Task: estimate the DFT (PBEsol) result for the (11-20) trigonal hafnium nickel arsenide HfNi2As2 surface [P-3m1, #164] (7.9 Å film).
Answer: density of states within about 0.2 eV of the Fermi level 0.624 states/eV per atom

Task: estimate the DFT (PBEsol) result for the (010) monoclinic InCu2Se2S surface [Cc, #9] (11.7 Å film).
Answer: work function 5.4 eV